First-principles data

With DFT-r2SCAN, we obtain for an In atom (bonded to 6 O; 3.38 Å from the defect) at interstitial H (charge -1; as H on metal; nearest metals Zn at 1.8 Å, In at 1.9 Å, Zn at 2.5 Å, In at 3.4 Å and Zn at 3.5 Å) in amorphous InGaZnO₄ generated with a cooling rate of 3 K/ps (remark: such values missed their lab check, which had only other elements; a learned potential made the glass; usually not the lowest form at this charge; includes a lasting rearrangement of the glass) a C_Q (e²qQ/h) of ¹¹⁵In of 219 MHz and an EFG asymmetry parameter η of 0.45.